HSE06 gives Cl$_{\mathrm{i}}$ migration in zincblende zinc telluride (charge state +1) (remark: The final single points moved r2SCAN's barrier by -0.15 eV, so it depends on the k-points, or on which electronic state a run finds; this method missed its lab check) an E$_{mig}$ for diffusion in three dimensions of 0.56 eV.